Calculated properties

* SrPbZn2O2S2 [P3m1], -1.2% uniaxial strain along [11-20]: r2SCAN+rVV10 median energy of optical transitions 6.249 eV, E(ε) − E(0) 0.771 meV per atom, stress along the uniaxial loading direction (positive for tension) -1.048 GPa
* SiSe2 [P-3m1]: r2SCAN+D4 median energy of optical transitions 5.496 eV
* Ba2GeO4 [I4/mmm]: LDA median energy of optical transitions 8.322 eV
* Ca4TeSF4 [Cmmm]: PBEsol median energy of optical transitions 5.696 eV
* Fr3CsBrCl3 [Amm2]: r2SCAN median energy of optical transitions 10.97 eV
* CuC2N3 [Cmcm], +2.4% shear strain between [001] and [100]: HSE06+BSE median energy of optical transitions 5.225 eV
* Ga4N3P [Cm]: LAK median energy of optical transitions 6.829 eV
* orthorhombic SiS2 [Ibam]: RS-DDH (remark: doubtful: the result may owe much to the strain of another method's geometry) median energy of optical transitions 9.624 eV
* W3MoO12 [I4mm], -1.2% uniaxial strain along [100]: TASK median energy of optical transitions 5.595 eV
* PbGeO3 [Pmmn]: SCAN median energy of optical transitions 6.822 eV
* CsLi3Ta4S12 [Im-3]: r2SCAN median energy of optical transitions 1.337 eV
* BaBi2HfO6 [R3]: PBEsol median energy of optical transitions 5.886 eV
* Rb2GeBr3Cl2I [P1], Cm order with 40% unlike pairs: r2SCAN median energy of optical transitions 7.864 eV
* BiF3 [P63/mmc]: r2SCAN median energy of optical transitions 8.249 eV
* MgTa2O6 [C2/m], on the lattice of MgV2O6: r2SCAN median energy of optical transitions 9.238 eV
* As4PbS8 [F-43m], at 4.5 GPa: LAK median energy of optical transitions 3.744 eV
* Ruddlesden-Popper Ba2ZrO4: OFR2 median energy of optical transitions 8.177 eV
* Li2AgF3 [P-3m1], at 1.5 GPa: EV93 median energy of optical transitions 9.896 eV
* Xe [Im-3m]: rVV10 median energy of optical transitions 9.479 eV
* Sr2HfPtO6 [Fm-3m], at 5 GPa: r2SCAN median energy of optical transitions 7.715 eV
* Cu2ZnSiTe4 [Ama2]: HSE06 median energy of optical transitions 4.396 eV
* Al6TeSe2S3 [P3m1]: rev-vdW-DF2 median energy of optical transitions 4.985 eV, hole effective mass (harmonic mean over directions) 0.314 m0
* CuAlSe2 [P63/mmc]: PBEsol median energy of optical transitions 4.806 eV
* SrN6 [P21/m], +1.5% uniaxial strain along [100]: PBEsol median energy of optical transitions 5.684 eV, E(ε) − E(0) 0.495 meV per atom, stress along the uniaxial loading direction (positive for tension) 0.909 GPa
* ZnCdVN3 [Cm], on the lattice of ZnCdTaN3: PBEsol median energy of optical transitions 3.898 eV
* 2H-WTe2: r2SCAN+rVV10 median energy of optical transitions 3.619 eV
* Pb5Sn2S7 [C2/m], at 2 GPa: SCAN median energy of optical transitions 2.649 eV
* stannite-type Cu2ZnGeS4, +1.5% shear strain between [001] and [100]: PBEsol median energy of optical transitions 4.256 eV, E(ε) − E(0) 0.646 meV per atom, tangential stress 0.752 GPa
* BiSeCl [P21/m]: rev-vdW-DF2 median energy of optical transitions 3.871 eV
* CdZn3O4 [P-4m2], -1.5% biaxial strain in the (001) plane: r2SCAN median energy of optical transitions 5.219 eV, E(ε) − E(0) 1.741 meV per atom, average in-plane stress (σxx + σyy)/2 (tensile > 0) -1.387 GPa
* Y2Sc2InN5 [C2]: HSE06 median energy of optical transitions 6.357 eV
* orthorhombic perovskite CdTiO3 [Pnma]: mBJ median energy of optical transitions 6.174 eV